formula	case	theory	remark	bond strength (BDE, 0 K) [eV]
vapor-phase elimination of atomic I from PbI₄ to give PbI₃	-	PBE0-D3(BJ)//ωB97X-D3(BJ)	not checked against measurements	1.56
gas-phase dissociation SnMeBr2 → SnBr2 + CH3	-	PBE0-D3(BJ)//ωB97X-D3(BJ)	not checked against measurements	1.03
reaction Cr(CO)₄(g) → Cr(CO)₃(g) + CO(g)	-	r2SCAN-D4//ωB97X-D3(BJ)	not checked against measurements; the double hybrid and the other functionals disagree; a ground state's spin is unsure	1.97
reaction SiH(NSi₂H₆)(g) → SiH(g) + NSi₂H₆(g)	-	ωB97M-V//ωB97X-D3(BJ)	not checked against measurements	4.68
reaction FeBr(CO)₄(g) → FeBr(CO)₃(g) + CO(g)	-	B2GP-PLYP-D3(BJ)//ωB97X-D3(BJ)	not checked against measurements; a ground state's spin is unsure	1.31
the gas-phase dissociation WF2Cl2 → WFCl2 + F	-	B2GP-PLYP-D3(BJ)//ωB97X-D3(BJ)	not checked against measurements	5.03
vapor-phase elimination of atomic Cl from AsH₂Cl to give AsH₂	-	r2SCAN-D4//ωB97X-D3(BJ)	not checked against measurements	3.11
gas-phase dissociation RhCp(CO)(PF3) → RhCp(PF3) + CO	-	B2GP-PLYP-D3(BJ)//ωB97X-D3(BJ)	not checked against measurements; a ground state's spin is unsure	2.63
the gas-phase dissociation GeH(OMe) → Ge(OMe) + H	-	B2GP-PLYP-D3(BJ)//ωB97X-D3(BJ)	not checked against measurements	2.83
gas-phase dissociation GaMe(nPr) → Ga(nPr) + CH3	-	PBE0-D3(BJ)//ωB97X-D3(BJ)	not checked against measurements	1.50
vapor-phase elimination of atomic F from CHF₂CHF to give CHF₂CH	parent molecule: 1,2,2-trifluoroethyl radical	r2SCAN-D4//ωB97X-D3(BJ)	not checked against measurements	5.12
vapor-phase elimination of atomic Br from VOBr to give VO	-	CCSD(T)//ωB97X-D3(BJ)	not checked against measurements; some of this molecule's thresholds have a large triples correction	3.84
vapor-phase elimination of atomic F from RuF₂(CO) to give RuF(CO)	-	PBE0-D3(BJ)//ωB97X-D3(BJ)	not checked against measurements	4.18
gas-phase dissociation InMe2(GeH3) → InMe2 + GeH3	-	r2SCAN-D4//ωB97X-D3(BJ)	not checked against measurements	2.47
vapor-phase elimination of atomic H from SiH₃Cl to give SiH₂Cl	-	r2SCAN-D4//ωB97X-D3(BJ)	not checked against measurements	3.69
gas-phase dissociation SiCl3(OMe) → SiCl2(OMe) + Cl	-	r2SCAN-D4//ωB97X-D3(BJ)	not checked against measurements	4.68
the gas-phase dissociation AlMe2(iPr) → AlMe2 + iPr	-	B2GP-PLYP-D3(BJ)//ωB97X-D3(BJ)	not checked against measurements	3.00
vapor-phase elimination of atomic O from RuOBr to give RuBr	-	CCSD(T)//ωB97X-D3(BJ)	not checked against measurements; some of this molecule's thresholds have a large triples correction; a ground state's spin is unsure	4.75
gas-phase dissociation Ru(CO)3(CNMe) → Ru(CO)3 + CNMe	CNMe: methyl isocyanide	ωB97M-V//ωB97X-D3(BJ)	not checked against measurements	1.88
reaction SiH₃(OCH₂CF₃)(g) → SiH₃(g) + OCH₂CF₃(g)	-	CCSD(T)//ωB97X-D3(BJ)	not checked against measurements	4.81
the gas-phase dissociation RhH(CO) → Rh(CO) + H	-	CCSD(T)//ωB97X-D3(BJ)	not checked against measurements; some of this molecule's thresholds have a large triples correction	2.88
reaction Si(SiH₃)F₃(g) → SiF₃(g) + SiH₃(g)	-	CCSD(T)//ωB97X-D3(BJ)	not checked against measurements	3.56
gas-phase dissociation n-C3F7OCF=CF2 → CF3CF2CFOCFCF2 + F	parent molecule: perfluoro(propyl vinyl ether)	ωB97M-V//ωB97X-D3(BJ)	not checked against measurements	5.19
gas-phase dissociation InCl2(NHtBu) → InCl(NHtBu) + Cl	-	B2GP-PLYP-D3(BJ)//ωB97X-D3(BJ)	not checked against measurements	3.80
gas-phase dissociation MoO2(NMe2)2 → MoO(NMe2)2 + O	-	r2SCAN-D4//ωB97X-D3(BJ)	not checked against measurements	7.06
the gas-phase dissociation Hf(SiCl3)Cl3 → HfCl3 + SiCl3	-	r2SCAN-D4//ωB97X-D3(BJ)	not checked against measurements	2.59
the gas-phase dissociation InF(NH2)2 → In(NH2)2 + F	-	PBE0-D3(BJ)//ωB97X-D3(BJ)	not checked against measurements	4.73
vapor-phase elimination of atomic O from AlOF₂ to give AlF₂	-	ωB97M-V//ωB97X-D3(BJ)	not checked against measurements	4.64
gas-phase dissociation Fe(CO)3(NMe3) → Fe(CO)3 + NMe3	-	r2SCAN-D4//ωB97X-D3(BJ)	not checked against measurements	1.50
gas-phase dissociation AlMe(CF3) → AlMe + CF3	-	ωB97M-V//ωB97X-D3(BJ)	not checked against measurements	1.80
the gas-phase dissociation SiCl2(NEtMe) → SiCl(NEtMe) + Cl	-	ωB97M-V//ωB97X-D3(BJ)	not checked against measurements	2.59
gas-phase dissociation AlMe2(AsH3) → AlMe(AsH3) + CH3	-	B2GP-PLYP-D3(BJ)//ωB97X-D3(BJ)	not checked against measurements	2.05